First-principles data

compound & symmetry & functional & depth of the n-type pinning level below the bottom of the conduction band [eV] & p-type dopability limit above the valence band edge [eV] \\
\hline
BiO₂ & C2/c & the study of doping limits (r2SCAN, against HSE06's band edges) & -0.23 & 0.84 \\